DFT results

- Ca2Mg2OF6 (Pmmn): hybrid DFT (HSE06) computed band gap 6.48 eV